| crystal | symmetry | case | theory | ΔEf [eV] |
|---|---|---|---|---|
| trigonal HfSTe | P3m1, trigonal | neutral Hf vacancy (V_Hf), 27-atom supercell, referenced to the pure elements | PBE+D3(BJ) | 4.6 |